Computed values

Crystal, Theory, Remark, Result
one H2O molecule on free-standing monolayer h-BN with a triangular nine-atom hole (six B and three N) whose 9 rim atoms each carry one H, HSE06-D3(BJ) on r2SCAN+rVV10 geometries, "r2SCAN+rVV10 missed its lab check on the few such cases measured; the top lies outside the opening, and another way may avoid it; partly strain, at r2SCAN+rVV10's lattice constant; only a gas that has settled in a well meets a barrier", ETS − E_sheet − E_gas for permeation -0.31 eV
one Cl2 molecule on free-standing graphene with a six-atom hole (one ring) whose 6 rim atoms each carry one H, HSE06-D3(BJ) on r2SCAN+rVV10 geometries, "r2SCAN+rVV10 missed its lab check on the few such cases measured; Cl comes free of the sheet; one such state, which may not be the lowest", energy relative to the free gas (dissociated) -0.42 eV